Within MACE-MPA-0 (machine-learned potential), TiFe<sub>4</sub>Pd intermetallic [F-43m, #216] is found to have a cell volume per atom of 13.1 Å^3/atom.
Within SevenNet-0 (machine-learned potential), Mn<sub>4</sub>RhAu<sub>3</sub> intermetallic [I4/mmm, #139] (remark: not the ground state; without LO-TO splitting) is found to have a top zone-centre optical mode of 190 cm-1.
Within HISS, Ti<sub>3</sub>VC<sub>2</sub>N<sub>2</sub> [P4mm, #99] is found to have a N(E) within ~0.2 eV of E<sub>F</sub> of 0.261 states/eV per atom.
Li<sub>5</sub>AgSb<sub>2</sub>O<sub>8</sub> [P-4, #81] was studied in MACE-MPA-0 (machine-learned potential), where its Debye temperature from elastic constants equals 289.2 K.
Within optB86b-vdW, the nickel copper telluride NiCuTe [F-43m, #216] ((001) in-plane biaxial strain of -2%) is found to have a N(E) within ~0.2 eV of E<sub>F</sub> of 0.520 states/eV per atom, a mean magnitude of the group velocity on the Fermi surface of 5.744 10⁵ m/s, a strain energy of 3.815 meV atom⁻¹ and a mean in-plane normal stress in the tension-positive convention of -1.530 GPa.
Within DFT (PBEsol), Ta<sub>2</sub>NbAsP<sub>2</sub> [Amm2, #38] is found to have a Debye temperature from elastic constants of 458.5 K.
Within hybrid DFT (HSE06), CdRh2 [Fd-3m] is found to have a calculated band gap of 0.00 eV.
CoP<sub>2</sub>O<sub>6</sub> [P-31m, #162] was studied in EV93 (remark: not the ground state), where its m<sub>e</sub>* equals 4.48 m₀.
Within DFT (r2SCAN), the platinum silicide PtSi<sub>2</sub> [Pnnm, #58] is found to have a N(E) within ~0.2 eV of E<sub>F</sub> of 0.312 states/eV per atom.
the magnesium thallium bismuth chloride MgTlBiCl<sub>6</sub> [P312, #149] was studied in r²SCAN+rVV10+SOC, where its calculated minimum direct band gap equals 2.996 eV.
MnCo intermetallic [Pmma, #51] (+1% equibiaxial strain in (001), other strain components zero) was studied in DFT (r2SCAN), where its mean nearest-neighbor separation equals 2.410 angstrom, its minimum distance from Co to its nearest neighbors equals 2.412 angstrom and its d<sub>max</sub> from Co to its first coordination shell equals 2.469 angstrom.
Within MS2, CaMgGa3 [I-4m2] (on the lattice of CaZnGa3) is found to have a N(E) within ~0.2 eV of E<sub>F</sub> of 0.227 states/eV per atom.
the strontium calcium sulfide SrCaS<sub>2</sub> [P4/mmm, #123] was studied in WC, where its cell volume per atom equals 24.7 Å^3/atom.
Within TPSSh, CdZn<sub>3</sub>STe<sub>3</sub> [R3m, #160] is found to have a calculated minimum direct band gap of 1.603 eV.
Within hybrid DFT (HSE06), Pd<sub>2</sub>Cu<sub>2</sub>InSn intermetallic [I4mm, #107] ((110) in-plane biaxial strain of +0.8%) is found to have a N(E) within ~0.2 eV of E<sub>F</sub> of 0.291 states/eV per atom, a strain energy of 1.440 meV atom⁻¹ and a mean in-plane normal stress in the tension-positive convention of 1.604 GPa.
Within DFT (PBEsol), SrSb2Sc2O7 [R32] is found to have a bulk modulus K of 41 GPa.
Within DFT (r2SCAN), HgZn<sub>4</sub>SSe<sub>4</sub> [R3m, #160] ((10-10) in-plane biaxial strain of -1%) is found to have a minimum optical phonon frequency ω<sub>min</sub> at the Γ point (imaginary modes negative) of 20.27 cm-1.
the strontium scandium oxide Sr<sub>3</sub>Sc<sub>2</sub>O<sub>6</sub> [I4/mmm, #139] was studied in DFT (PBEsol), where its cell volume per atom equals 14.7 Å^3/atom.
Rb<sub>2</sub>PbF<sub>2</sub>Cl<sub>2</sub> [I4/mmm, #139] (at the lattice parameters of Cs<sub>2</sub>PbF<sub>2</sub>Cl<sub>2</sub>) was studied in DFT (PBEsol) (remark: without LO-TO splitting), where its top zone-centre optical mode equals 184 cm-1.
the scandium sulfide Sc<sub>4</sub>S [R-3m, #166] (pressure: 0.5 GPa) was studied in hybrid DFT (HSE06), where its minimum optical phonon frequency ω<sub>min</sub> at the Γ point (imaginary modes negative) equals 85.83 cm-1.
Within DFT (LDA), Rh<sub>2</sub>CuIn<sub>3</sub> intermetallic [Cmmm, #65] is found to have a N(E) within ~0.2 eV of E<sub>F</sub> of 0.452 states/eV per atom.
LaIrNi intermetallic [P-6m2, #187] was studied in DFT (r2SCAN) (remark: doubtful: the average over energy may be far from the value at the Fermi level itself, and can even change the other way), where its N(E) within ~0.2 eV of E<sub>F</sub> equals 0.587 states/eV per atom.
LaAu2Ag2 [I4/mmm] was studied in DFT (PBEsol), where its minimum optical phonon frequency ω<sub>min</sub> at the Γ point (imaginary modes negative) equals 67.42 cm-1.
Sn4TiS4Se6 [P3m1] was studied in r²SCAN+D3(BJ), where its calculated minimum direct band gap equals 0.603 eV.